{"formula": "polar orthorhombic (Pca21) ZrO2 with Sc on 6.25% of the cation sites and Nb on 6.25% of the cation sites", "case": "stress-free, one quasi-random Zr28Sc2Nb2O64 cell", "xc": "hybrid DFT (HSE06)", "mean static permittivity (at fixed strain)": 25.6, "static permittivity along the long axis a (at fixed strain)": 21.4, "static permittivity along b (at fixed strain)": 27.7, "static permittivity along the polar axis c (at fixed strain)": 27.6}
{"formula": "layered hexagonal AlN co-doped with 16.7 cat% Zn and 16.7 cat% Ti, held flat", "case": "zero pressure, one Al32Zn8Ti8N48 SQS", "xc": "r²SCAN+rVV10", "remark": "not checked against measurements", "lattice constant a [Å]": 3.342, "lattice constant c [Å]": 4.239}
{"formula": "reaction Rh(CH2CHCH2)3(g) + 3/2 CH3OH(g) → Rh(s) + 3/2 HCHO(g) + 9/2 C2H2(g) + 9/2 H2(g)", "xc": "ωB97M-V with measured sublimation enthalpies", "remark": "this method missed its lab check", "reaction enthalpy at 298 K [eV]": 9.56}
{"formula": "3R-MoS2", "sg": "R3m", "case": "B replacing S (B_S), at the 3a Wyckoff position, CN = 3 (Mo), d_avg = 2.40 Å, Δμ_i = 0 for all exchanged species, referenced to the pure elements", "xc": "r²SCAN+rVV10 with HSE06 band edges", "remark": "not checked against measurements", "formation energy with Fermi level in mid gap [eV]": 3.49, "most stable charge with Fermi level in mid gap [e]": -1}
{"formula": "Pt", "sg": "Fm-3m", "case": "free-standing 1.36 nm thick (111) film, 6-atomic-layer film with current flowing along [1-21] at 300 K", "xc": "RPBE on rescaled PBEsol geometries", "remark": "not checked against measurements", "ballistic conductance per width (Fermi level shifted by -0.2 eV) [G₀/nm]": 32.3, "ballistic conductance per width (Fermi level shifted by -0.1 eV) [G₀/nm]": 32.6, "ballistic conductance per width (Fermi level shifted by +0.1 eV) [G₀/nm]": 26.0, "ballistic conductance per width (Fermi level shifted by +0.2 eV) [G₀/nm]": 21.2}
{"formula": "wurtzite AlN", "sg": "P63mc", "case": "Be on Al's site, charge -1, no free-carrier scattering, 1e20 defects/cm³, averaged over directions", "xc": "HSE06 (partly with r²SCAN force constants) + T-matrix and Boltzmann transport", "remark": "the same calculation in r2SCAN missed its lab check on dopants that give free carriers; the defect's scattering is probably a little low", "reduction of the lattice thermal conductivity at 300 K [%]": 24, "added thermal resistivity at 300 K [m K/kW]": 0.91}
{"formula": "gaseous IrCp(thf)", "case": "name: (cyclopentadienyl)(tetrahydrofuran)iridium", "xc": "binary-encounter-Bethe (BEB) theory on Hartree-Fock orbitals with an ωB97M-V threshold", "remark": "not checked against measurements; Hartree-Fock's electronic state may differ from DFT's; a ground state's spin is unsure", "total electron-impact ionization cross section at 50 eV [Å²]": 29.2, "total electron-impact ionization cross section at 70 eV [Å²]": 30.6, "total electron-impact ionization cross section at 100 eV [Å²]": 29.7, "total electron-impact ionization cross section at 200 eV [Å²]": 23.6, "total electron-impact ionization cross section at 500 eV [Å²]": 13.9, "total electron-impact ionization cross section at 1000 eV [Å²]": 8.43}
{"formula": "diamond (C)", "case": "Rh substitutional (Rh_C), q = +1", "xc": "r²SCAN + T-matrix", "remark": "not checked against measurements", "resonant phonon-scattering frequency [THz]": 6.2}
{"formula": "Cu", "sg": "Fm-3m", "case": "solute Ru on the (111) surface, unreconstructed stepped (332) surface, 11.7 Å wide terraces, close-packed B steps with triangular microfacets, one first-layer Cu at the terrace center replaced by Ru every 7.6 Å parallel to the step", "xc": "DFT-PBEsol", "remark": "converged only to about 0.04 eV", "change in the work function from the clean surface's [eV]": 0.09}
{"formula": "(101) surface of α-cristobalite SiO2 with a single-silanol density of 4.9 nm⁻²", "case": "Br atom (in Br2H2HfN; bonded to Hf; one of 2 alike) of the adsorbed product of the step O-HfBr3* + NH3 → O-HfBr2(NH2)* + HBr (earlier: HfBr4 binds at O-H and loses Br as HBr), at a coverage of 0.61/nm²", "xc": "PBEsol ΔSCF on r²SCAN+rVV10 geometries", "remark": "its lab check passed, but had no case like this; the product may have lower forms", "core-level Br 3d5/2 binding energy (from the vacuum level of the adsorbate-free surface, calibrated to one measured line) [eV]": 75.02}
{"formula": "Si0.5Ge0.5(100) with OH and H coadsorbed at the Si and Ge sites, respectively, of every dimer, on alternate sides of the row", "case": "surface O atom (bonded to H and Si; level with the surface's top heavy atom; one of 4 alike)", "xc": "r²SCAN on r²SCAN+rVV10 geometries", "remark": "one random arrangement of the alloy", "Bader charge of O (ground state) [e]": -1.44, "Bader charge of O (with the core hole, counting its charge) [e]": -0.90, "range of the initial-state O 1s shifts over the like atoms (highest less lowest) [eV]": 0.07}
{"formula": "Σ77 (645)[11-2] symmetric tilt grain boundary in CsCl-type NiAl", "xc": "DFT (r2SCAN)", "remark": "not checked against measurements", "work of cleaving the perfect crystal on the boundary's planes [J/m²]": 4.42}
{"formula": "oxygen vacancy in amorphous In–Zn–O (In:Zn = 1:3)", "case": "mean over 11 sampled sites, local environment of O: 1 In + 3 Zn", "xc": "hybrid DFT (HSE06)", "remark": "a learned potential made the glass; probably too shallow; leaves out levels buried in the valence band; some of its traps are shallow in r2SCAN, and may ionise in a larger cell", "filled Kohn-Sham defect level relative to the conduction band minimum (charge 0) [eV]": -0.88}
{"formula": "the reaction CH3CH(CH2)CH3* → CH3CH(CH2)CH2* + H* on Al/Ir-terminated IrAl(110)", "xc": "rev-vdW-DF2", "remark": "this method missed its lab check", "activation barrier from the adsorbed reactant [eV]": 0.47}
{"formula": "elementary step SiH2N(C(CH3)(NCH3))(CH3)* → SiH2* + Me-amd* on the silicon-terminated (111) surface of NiSi2", "case": "Me-amd: N,N'-dimethylacetamidinate", "xc": "optB88-vdW//rev-vdW-DF2", "remark": "the same calculation in rev-vdW-DF2 missed its lab check", "activation barrier from the adsorbed reactant [eV]": 0.71}
{"formula": "Ruddlesden-Popper-type Sr3Ti2O7", "case": "(001) film at -2% biaxial strain, space group Ccce, the ideal Ruddlesden-Popper cell's axes a ≤ b", "xc": "r²SCAN+rVV10", "remark": "this method missed its lab check; r2SCAN+rVV10 missed a lab check of how strain shifts anatase's soft mode", "soft-mode frequency along a [cm-1]": 169, "soft-mode frequency along b [cm-1]": 169, "soft-mode frequency along c [cm-1]": 202, "soft-mode share of the ionic permittivity along a": 0.21, "soft-mode share of the ionic permittivity along b": 0.21, "soft-mode share of the ionic permittivity along c": 0.39}
{"formula": "charge-compensated Y/Ti co-doped polar orthorhombic ZrO2 (Pca2_1) with Y on 6.25% and Ti on 3.12% of cation sites and vacancies on 1.56% of O sites", "case": "cell and ions relaxed to zero stress, single Zr29Y2TiO63 SQS cell, single-domain state, 1 along the long axis, 3 along P measured from the fluorite phase", "xc": "hybrid DFT (HSE06)", "remark": "not checked against measurements; uncertain, as one strain is very soft", "piezoelectric constant d31 [pm/V]": -166.3, "piezoelectric constant d32 [pm/V]": -30.1, "piezoelectric constant d15 [pm/V]": -94.4, "piezoelectric constant d24 [pm/V]": -25.1}
{"formula": "gaseous ZrCpF3", "case": "name: (cyclopentadienyl)trifluorozirconium", "xc": "ωB97X-D3(BJ)", "shortest Zr-C distance (center to ligand) [Å]": 2.499, "longest Zr-C distance (center to ligand) [Å]": 2.507, "Zr-F distance (center to ligand) [Å]": 1.918, "Cp-Zr-F angle [degrees]": 113, "F-Zr-F angle [degrees]": 106}
{"formula": "diamond cubic Si", "sg": "Fd-3m", "case": "Au on Si's site next to Sb on Si's site, net spin 1 μB at charge +1 and 2 μB at charge 0", "xc": "DD-r²SCAN", "remark": "the spin is unsure; such values missed their lab check", "emission width at 0 K (electron capture at charge +1) [eV]": 0.10, "emission width at 0 K (hole capture at charge 0) [eV]": 0.09}
{"formula": "an isolated pair of neutral Ti and W atoms", "case": "lowest electronic state found, relative to the separate atoms", "xc": "scalar-relativistic ωB97M-V", "remark": "not checked against measurements", "interaction energy (0.3 Å apart) [eV]": 9128.1, "interaction energy (0.35 Å apart) [eV]": 6087.5, "interaction energy (0.4 Å apart) [eV]": 4155.5, "interaction energy (0.45 Å apart) [eV]": 2897.2, "interaction energy (0.5 Å apart) [eV]": 2072.0, "interaction energy (0.6 Å apart) [eV]": 1129.7}
{"formula": "C2 adsorbed on Ru/Si-terminated CsCl-type RuSi(110)", "xc": "RPBE//rev-vdW-DF2", "remark": "the same calculation in rev-vdW-DF2 missed its lab check", "formation energy (against CH4(g) and H2(g)) [eV]": 4.92}
{"formula": "gas-phase reaction Hf(CH3O)(MeCp)2(CH3) + cyclo[NHSiH2NHSiH2] → Hf(cyclo[NSiH2NHSiH2])(CH3O)(MeCp)(CH3) + MeCpH", "case": "second reactant: a molecular model of a silazane ring of two Si; surface modeled: silicon nitride; MeCpH: 1-methylcyclopentadiene", "xc": "transition-state theory with Eckart tunneling on PBE0-D3(BJ)//ωB97X-D3(BJ)", "remark": "not checked against measurements; a structure keeps a stray imaginary mode", "log10 of the rate constant in cm³ molecule⁻¹ s⁻¹ (100 °C, high-pressure limit)": -28.5, "log10 of the rate constant in cm³ molecule⁻¹ s⁻¹ (200 °C, high-pressure limit)": -25.9, "log10 of the rate constant in cm³ molecule⁻¹ s⁻¹ (300 °C, high-pressure limit)": -24.1, "log10 of the rate constant in cm³ molecule⁻¹ s⁻¹ (400 °C, high-pressure limit)": -22.8}
{"formula": "AlF2I* → AlFI* + F* on Al/Co-terminated CoAl(110)", "xc": "harmonic transition-state theory on rev-vdW-DF2", "remark": "this method missed its lab check on barriers", "log10 of the reaction probability per collision from the gas (300 °C)": 0.0}
{"formula": "GaP", "case": "H in an interstitial position (H_i), charge -1, C3v symmetry, local vibrational mode: the highest of 2, mainly a stretch of Ga-H", "xc": "DFT (r2SCAN)", "share of the mode's kinetic energy (on the defect's H)": 0.99, "angle of the motion from a ⟨111⟩ direction (for the defect's H) [degrees]": 0}